DFT results

* monoclinic ZrO2 [P21/c], La on Zr's site next to Y on Zr's site: hybrid DFT (HSE06) E$_{bind}$ (E$_{F}$ = E$_{v}$ + E$_{g}$/2, positive if bound) -0.13 eV, E$_{bind}$ (n-type limit, E$_{F}$ = E$_{c}$, positive if bound) -0.13 eV, E$_{bind}$ (neutral pair from neutral constituents, positive if bound) 0.83 eV
* low quartz (silica), Mg–K complex ($\mathrm{Mg_{Si}}$–$\mathrm{K_{i}}$): hybrid DFT (HSE06) (remark: the host may rearrange around Mg_Si–K_i(+1); Mg_Si–K_i(+1) may not be converged; the host may rearrange around Mg_Si(+1); a lower state of Mg_Si(+1) may be missing) E$_{bind}$ (p-type limit, E$_{F}$ = E$_{v}$, positive if bound) 0.75 eV
* zinc-blende ZnS [F-43m], Al on Zn's site next to Na on Zn's site: DFT (r2SCAN) E$_{bind}$ ($\mathrm{Al_{Zn}}$[1+] + $\mathrm{Na_{Zn}}$[1−] → ($\mathrm{Al_{Zn}}$–$\mathrm{Na_{Zn}}$)[0], positive if bound) 0.49 eV
* BN [F-43m], C on B's site next to Mg on B's site: hybrid DFT (HSE06) E$_{bind}$ (p-type limit, E$_{F}$ = E$_{v}$, positive if bound) 0.22 eV, E$_{bind}$ (E$_{F}$ = E$_{v}$ + E$_{g}$/2, positive if bound) 0.80 eV, E$_{bind}$ (n-type limit, E$_{F}$ = E$_{c}$, positive if bound) 0.06 eV, E$_{bind}$ (neutral pair from neutral constituents, positive if bound) 5.45 eV
* HfSiO4 [I41/amd], B on Si's site next to P on Si's site: DFT (r2SCAN) E$_{bind}$ ($\mathrm{B_{Si}}$[1+] + $\mathrm{P_{Si}}$[1+] → ($\mathrm{B_{Si}}$–$\mathrm{P_{Si}}$)[2+], positive if bound) -0.24 eV, E$_{bind}$ ($\mathrm{B_{Si}}$[0] + $\mathrm{P_{Si}}$[1+] → ($\mathrm{B_{Si}}$–$\mathrm{P_{Si}}$)[1+], positive if bound) 0.01 eV, E$_{bind}$ ($\mathrm{B_{Si}}$[1−] + $\mathrm{P_{Si}}$[1+] → ($\mathrm{B_{Si}}$–$\mathrm{P_{Si}}$)[0], positive if bound) 0.27 eV, E$_{bind}$ ($\mathrm{B_{Si}}$[1−] + $\mathrm{P_{Si}}$[1−] → ($\mathrm{B_{Si}}$–$\mathrm{P_{Si}}$)[2−], positive if bound) -0.22 eV
* silicon, In–C complex ($\mathrm{In_{Si}}$–$\mathrm{C_{i}}$): DFT (r2SCAN) E$_{bind}$ ($\mathrm{In_{Si}}$[1−] + $\mathrm{C_{i}}$[1+] → ($\mathrm{In_{Si}}$–$\mathrm{C_{i}}$)[0], positive if bound) 1.13 eV, E$_{bind}$ ($\mathrm{In_{Si}}$[1−] + $\mathrm{C_{i}}$[0] → ($\mathrm{In_{Si}}$–$\mathrm{C_{i}}$)[1−], positive if bound) 0.82 eV
* beta-gallium oxide, Ge–S complex ($\mathrm{Ge_{Ga}}$–$\mathrm{S_{O}}$): hybrid DFT (HSE06) E$_{bind}$ (E$_{F}$ = E$_{v}$ + E$_{g}$/2, positive if bound) -0.15 eV, E$_{bind}$ (n-type limit, E$_{F}$ = E$_{c}$, positive if bound) -0.15 eV, E$_{bind}$ (neutral pair from neutral constituents, positive if bound) -0.15 eV
* ordered Hf$_{0.5}$Zr$_{0.5}$O$_{2}$ [Pc], Si–H complex ($\mathrm{Si_{Hf}}$–$\mathrm{H_{i}}$), compositionally ordered alloy: PBE0 E$_{bind}$ ($\mathrm{Si_{Hf}}$[0] + $\mathrm{H_{i}}$[1+] → ($\mathrm{Si_{Hf}}$–$\mathrm{H_{i}}$)[1+], positive if bound) 0.75 eV, E$_{bind}$ ($\mathrm{Si_{Hf}}$[0] + $\mathrm{H_{i}}$[1−] → ($\mathrm{Si_{Hf}}$–$\mathrm{H_{i}}$)[1−], positive if bound) 1.56 eV
* indium phosphide, Be–Si complex ($\mathrm{Be_{In}}$–$\mathrm{Si_{In}}$): hybrid DFT (HSE06) E$_{bind}$ (p-type limit, E$_{F}$ = E$_{v}$, positive if bound) 0.21 eV, E$_{bind}$ (E$_{F}$ = E$_{v}$ + E$_{g}$/2, positive if bound) 0.21 eV, E$_{bind}$ (n-type limit, E$_{F}$ = E$_{c}$, positive if bound) 0.21 eV, E$_{bind}$ (neutral pair from neutral constituents, positive if bound) 1.56 eV
* wurtzite GaN [P63mc], F on N's site next to Mn on Ga's site: hybrid DFT (HSE06) E$_{bind}$ (p-type limit, E$_{F}$ = E$_{v}$, positive if bound) -0.75 eV, E$_{bind}$ (E$_{F}$ = E$_{v}$ + E$_{g}$/2, positive if bound) 1.45 eV, E$_{bind}$ (n-type limit, E$_{F}$ = E$_{c}$, positive if bound) 0.69 eV, E$_{bind}$ (neutral pair from neutral constituents, positive if bound) 2.02 eV
* 2H-tungsten diselenide [P6$_{3}$/mmc], tungsten divacancy ($\mathrm{V_{W}}$–$\mathrm{V_{W}}$): hybrid DFT (HSE06) (remark: v_W–v_W(-3) may not be converged) E$_{bind}$ ($\mathrm{V_{W}}$[2−] + $\mathrm{V_{W}}$[1−] → ($\mathrm{V_{W}}$–$\mathrm{V_{W}}$)[3−], positive if bound) 1.68 eV
* IGZO [P2/m], Mg–vacancy complex ($\mathrm{Mg_{Zn}}$–$\mathrm{V_{In}}$), compositionally ordered alloy: DFT (r2SCAN) (remark: Mg_Zn–v_In(-3) can rearrange into a lower defect; Mg_Zn–v_In can rearrange into a lower defect) E$_{bind}$ ($\mathrm{Mg_{Zn}}$[0] + $\mathrm{V_{In}}$[3−] → ($\mathrm{Mg_{Zn}}$–$\mathrm{V_{In}}$)[3−], positive if bound) -0.04 eV
* HfO2 [Pca21], Al on Hf's site next to Ti on Hf's site: hybrid DFT (HSE06) (remark: the host may rearrange around Al_Hf–Ti_Hf(+1)) E$_{bind}$ ($\mathrm{Al_{Hf}}$[0] + $\mathrm{Ti_{Hf}}$[1+] → ($\mathrm{Al_{Hf}}$–$\mathrm{Ti_{Hf}}$)[1+], positive if bound) 0.35 eV
* θ-alumina [C2/m], F–H complex ($\mathrm{F_{O}}$–$\mathrm{H_{i}}$): hybrid DFT (HSE06) E$_{bind}$ (p-type limit, E$_{F}$ = E$_{v}$, positive if bound) -0.47 eV, E$_{bind}$ (E$_{F}$ = E$_{v}$ + E$_{g}$/2, positive if bound) -0.47 eV, E$_{bind}$ (n-type limit, E$_{F}$ = E$_{c}$, positive if bound) 0.03 eV, E$_{bind}$ (neutral pair from neutral constituents, positive if bound) 4.01 eV
* wurtzite ZnO [P63mc], Cu on Zn's site next to N on O's site: hybrid DFT (HSE06) (remark: the host may rearrange around N_O(+3)) E$_{bind}$ (p-type limit, E$_{F}$ = E$_{v}$, positive if bound) 0.83 eV
* sinoite (disilicon dinitride oxide), B–vacancy complex ($\mathrm{B_{Si}}$–$\mathrm{V_{N}}$): hybrid DFT (HSE06) (remark: B_Si–v_N can rearrange into a lower defect; v_N can rearrange into a lower defect) E$_{bind}$ ($\mathrm{B_{Si}}$[1−] + $\mathrm{V_{N}}$[1+] → ($\mathrm{B_{Si}}$–$\mathrm{V_{N}}$)[0], positive if bound) 3.10 eV, E$_{bind}$ ($\mathrm{B_{Si}}$[1−] + $\mathrm{V_{N}}$[1−] → ($\mathrm{B_{Si}}$–$\mathrm{V_{N}}$)[2−], positive if bound) -0.95 eV